crystal	symmetry	case	theory	remark	result	lab value
InScYb₂O	P4/mmm, tetragonal	-	optB88-vdW	-	N(E) within ~0.2 eV of E_F 0.383 states/eV per atom	-
MoWN	P2/m, monoclinic	-	rVV10	-	N(E) within ~0.2 eV of E_F 0.565 states/eV per atom	-
ZnCdSrSi₂	I4̄m2, tetragonal	-	r²SCAN	-	N(E) within ~0.2 eV of E_F 0.165 states/eV per atom; direction-averaged ω_p 3.707 eV; ω_p (basal plane) 3.963 eV; bare c-axis plasma frequency ω_p,c 3.133 eV; (ρλ)_avg over directions 31.85 10⁻¹⁶ Ω m²; ab-plane ρ × λ 28.53 10⁻¹⁶ Ω m²	-
Sn₂AlMgBa	I4̄m2, tetragonal	+0.75% shear, axes [001] and [100]	HISS	-	N(E) within ~0.2 eV of E_F 0.387 states/eV per atom; elastic strain energy 0.109 meV atom⁻¹; shear stress τ 0.155 GPa	-
Ag₅La	F4̄3m, cubic	-	HSE	-	N(E) within ~0.2 eV of E_F 0.460 states/eV per atom	-
AlGaZn₂La	Imm2, orthorhombic	-	rMS-RPBEl	-	N(E) within ~0.2 eV of E_F 0.278 states/eV per atom	-
GaInNSb	Pm, monoclinic	in the InGaNAs lattice	r²SCAN	-	N(E) within ~0.2 eV of E_F 0.298 states/eV per atom	-
Mo₅W₃	C2, monoclinic	-	DFT-LDA	-	N(E) within ~0.2 eV of E_F 0.582 states/eV per atom	-
BiZr₂Sb	R3m, rhombohedral	-1.5% axial strain in the [0001] direction	DFT-LDA	-	N(E) within ~0.2 eV of E_F 0.319 states/eV per atom; mean Fermi speed 2.988 10⁵ m/s	-
L12 FeNi₃	-	(001) biaxial strain, ε_∥ = +2.4%, ε_⊥ = 0	optB88-vdW	-	N(E) within ~0.2 eV of E_F 0.833 states/eV per atom; mean Fermi speed 2.638 10⁵ m/s; electron spin polarization in an energy window around E_F -63.37 %; maximum site-projected spin moment 2.886 μB; elastic strain energy 16.22 meV atom⁻¹; direction-averaged in-plane stress σ_ip (positive for tension) 9.075 GPa	unstrained FeNi3 (Pm-3m): ordered moment = 3 μB (for Fe, ordered alloy, approximate value, neutron scattering)
Hf4AuGa	I422	-	r²SCAN	-	N(E) within ~0.2 eV of E_F 1.117 states/eV per atom; direction-averaged ω_p 3.319 eV; ω_p (basal plane) 2.528 eV; bare c-axis plasma frequency ω_p,c 4.502 eV; (ρλ)_avg over directions 12.44 10⁻¹⁶ Ω m²; ab-plane ρ × λ 17.45 10⁻¹⁶ Ω m²	-
Cu₃Sb	P6₃/mmc, hexagonal	-	r²SCAN	-	N(E) within ~0.2 eV of E_F 0.255 states/eV per atom	-
Cr₄NbHf	F4̄3m, cubic	-1.5% (110) biaxial strain	HSE	-	N(E) within ~0.2 eV of E_F 0.394 states/eV per atom; elastic strain energy 6.763 meV atom⁻¹; direction-averaged in-plane stress σ_ip (positive for tension) -5.326 GPa	-
Ga₂NiSe₄	I4̄, tetragonal	-	vdW-DF2	-	N(E) within ~0.2 eV of E_F 0.636 states/eV per atom; electron spin polarization in an energy window around E_F -74.72 %; maximum site-projected spin moment 1.119 μB	-
W₃Nb₂Al	P4/mmm, tetragonal	-	HSE	-	N(E) within ~0.2 eV of E_F 0.530 states/eV per atom; Voigt–Reuss–Hill shear modulus 92.31 GPa; Young's modulus (Voigt–Reuss–Hill average) 244.8 GPa; single-crystal elastic constant C11 355.0 GPa; single-crystal elastic constant C12 187.0 GPa; single-crystal elastic constant C13 148.4 GPa	-
MoP₄	C2/c, monoclinic	-	GGA-PBEsol	-	N(E) within ~0.2 eV of E_F 0.088 states/eV per atom	-
Ti2NiGa	P4/mmm	-	HSE	-	N(E) within ~0.2 eV of E_F 0.665 states/eV per atom; mean Fermi speed 2.801 10⁵ m/s; single-crystal elastic constant C11 133.3 GPa; single-crystal elastic constant C12 174.1 GPa; single-crystal elastic constant C13 121.3 GPa; single-crystal elastic constant C33 212.7 GPa	-
WAl2	Cmcm	at 1.5 GPa	MN12-L	-	N(E) within ~0.2 eV of E_F 0.239 states/eV per atom	-
In₂GeS	R3̄m, rhombohedral	in the In₂SiS lattice	HSE03	-	N(E) within ~0.2 eV of E_F 0.350 states/eV per atom; mean Fermi speed 9.104 10⁵ m/s	-
Co₃Mo	P6₃/mmc, hexagonal	in the MoRh₃ lattice	r²SCAN	doubtful	N(E) within ~0.2 eV of E_F 1.671 states/eV per atom; electron spin polarization in an energy window around E_F 0.77 %; maximum site-projected spin moment 1.599 μB	-
Cu₂LaB₂C	I4/mmm, tetragonal	in the LaIr₂B₂C lattice	GGA-PBEsol	-	N(E) within ~0.2 eV of E_F 0.452 states/eV per atom; direction-averaged ω_p 4.808 eV; ω_p (basal plane) 4.835 eV; bare c-axis plasma frequency ω_p,c 4.754 eV; (ρλ)_avg over directions 11.46 10⁻¹⁶ Ω m²; ab-plane ρ × λ 11.45 10⁻¹⁶ Ω m²	-
Au₂CuAg	Pmm2, orthorhombic	-	HSE	-	N(E) within ~0.2 eV of E_F 0.207 states/eV per atom; mean Fermi speed 12.92 10⁵ m/s	-
TaYN₂	P6₃/mmc, hexagonal	-	r²SCAN	-	N(E) within ~0.2 eV of E_F 0.026 states/eV per atom	-
CoRhTa	P6₃/mmc, hexagonal	-1.5% (0001) biaxial strain	GGA-PBEsol	-	N(E) within ~0.2 eV of E_F 0.877 states/eV per atom; elastic strain energy 11.25 meV atom⁻¹; direction-averaged in-plane stress σ_ip (positive for tension) -9.239 GPa	-
TiTa₂C₃	I4/mmm, tetragonal	-	DFT-LDA	-	N(E) within ~0.2 eV of E_F 0.324 states/eV per atom	-
HfTi2Fe	Immm	-	HSE	-	N(E) within ~0.2 eV of E_F 0.578 states/eV per atom; mean Fermi speed 3.104 10⁵ m/s	-
PtLa	P6₃/mmc, hexagonal	-	GGA-PBEsol	-	N(E) within ~0.2 eV of E_F 0.553 states/eV per atom; mean Fermi speed 5.516 10⁵ m/s; direction-averaged ω_p 4.587 eV; ω_p (basal plane) 3.963 eV; bare c-axis plasma frequency ω_p,c 5.633 eV; (ρλ)_avg over directions 14.70 10⁻¹⁶ Ω m²	-
YTiN2	R-3m	-	HSE	-	N(E) within ~0.2 eV of E_F 0.247 states/eV per atom; mean Fermi speed 7.357 10⁵ m/s; Voigt–Reuss–Hill shear modulus 163.7 GPa; Young's modulus (Voigt–Reuss–Hill average) 397.0 GPa; single-crystal elastic constant C11 420.9 GPa; single-crystal elastic constant C12 118.9 GPa	-
L12 Pt₃V	-	+2% axial strain in the [111] direction	vdW-DF-cx	-	N(E) within ~0.2 eV of E_F 1.104 states/eV per atom; electron spin polarization in an energy window around E_F 74.15 %; maximum site-projected spin moment 1.402 μB; elastic strain energy 6.613 meV atom⁻¹; σ_uniaxial (tensile > 0) 7.231 GPa	unstrained Pt3V (phase not stated): ordered moment = 1 μB (for V, 1.7 K, atomically ordered)
Cr3Si-type PtTi₃	-	+1.5% shear, axes [001] and [110]	BLYP	-	N(E) within ~0.2 eV of E_F 1.386 states/eV per atom; elastic strain energy 0.410 meV atom⁻¹; shear stress τ 0.582 GPa	-
Zn₄AgAu₃	R3̄m, rhombohedral	+1.12% shear, axes [0001] and [112̄0]	r²SCAN	-	N(E) within ~0.2 eV of E_F 0.229 states/eV per atom; elastic strain energy 0.074 meV atom⁻¹; shear stress τ 0.176 GPa	-
TiTaMnNi	F-43m	-	HSE	-	N(E) within ~0.2 eV of E_F 0.851 states/eV per atom; mean Fermi speed 3.457 10⁵ m/s	-